Simulation summary

crystal	symmetry	theory	result
C11H17ClPd	P-1, triclinic	r²SCAN+rVV10	Cl 3p-band center vs. VBM (occupied states) -2.38 eV
KAgNpBr6	P-31c, trigonal	r²SCAN+U	Np 5f-band center vs. VBM (occupied states) -1.63 eV; bromine 4p occupation number per atom 5.4; Br 4p-band center vs. VBM (occupied states) -1.97 eV
TlHgGaCl4	C2/m	r²SCAN+rVV10	Ga 4s-band center vs. VBM (occupied states) -9.04 eV; gallium 4p occupation number per atom 1.5; chlorine 3p occupation number per atom 5.4; Cl 3p-band center vs. VBM (occupied states) -2.75 eV
Ba2CaNpS6	P21/c	r²SCAN+rVV10	S 3p-band center vs. VBM (occupied states) -1.48 eV
BaLaAgTe2Se	Cmcm, orthorhombic	r²SCAN+rVV10	Se 4p-band center vs. VBM (occupied states) -2.45 eV
K2PuBr4Cl2	C2/m, monoclinic	r²SCAN+U	Br 4p-band center vs. VBM (occupied states) -1.08 eV; chlorine 3p occupation number per atom 5.4; Cl 3p-band center vs. VBM (occupied states) -1.64 eV
SnV4S8	F-43m	r2SCAN	S 3p-band center vs. VBM (occupied states) -3.39 eV
FrHgCmSe3	Cmcm, orthorhombic	r²SCAN+rVV10	Se 4p-band center vs. VBM (occupied states) -1.67 eV